Task: estimate the DFT (PBEsol) result for Ba$_{2}$RuRhGe$_{2}$ (P$\bar{4}$m2) (+1% [100] uniaxial strain, lateral dimensions fixed).
Answer: N(E) within ~0.2 eV of E$_{F}$ 0.593 states/eV per atom, E$_{strain}$ 0.943 meV/atom and longitudinal stress in uniaxial tension (+) or compression (−) 1.183 GPa

Task: estimate the rev-vdW-DF2 result for V3TiC2Ge2 (P3m1) (remark: doubtful).
Answer: N(E) within ~0.2 eV of E$_{F}$ 0.607 states/eV per atom